Simulation summary

mBEEF gives Be2 Mg1 Te3(010) (space group Cc) (18.9 Å film) an ionisation energy of 5.74 eV.
DFT-HSE06 gives Ir1 Ni1 Ta1 Zn1(100) (space group I4̄m2) (7.8 Å film) a computed energy gap of 0.00 eV.
DFT-r2SCAN gives the (110) surface of Y5RhAu4 (space group P4/mmm) (5.0 Å film) a mean NN distance of 2.836 Å, a distance between the top and bottom atomic planes of the slab of 2.623 Å and a minimum atomic pair distance r_min of 2.706 Å.
DFT-HSE06 gives the (11-20) surface of TaNb3C2N2 (space group P-6m2) (4.5 Å film) an E_vac − EF of 4.06 eV.
optB88-vdW predicts that PtTa2Te6 (space group C2/m) has a DOS within ~0.4 eV of EF of 0.275 states/eV per atom.
DFT-PBEsol gives the (11-20) surface of BaAgBi (space group P63/mmc) (9.8 Å film) a computed energy gap of 0.33 eV.
DFT-r2SCAN gives the (001) surface of CoGa2 (space group Cmcm) (22.4 Å film) a mean NN distance of 2.410 Å, a distance between the top and bottom atomic planes of the slab of 20.57 Å and a minimum atomic pair distance r_min of 2.301 Å.
DFT-r2SCAN gives Al_{Ga} (next to 1 Ga, 1 S and 2 Te) in a sheet of Ga3 S1 Se1 Te1 (8.33% Al) (remark: doubtful) an ionisation energy of 5.52 eV.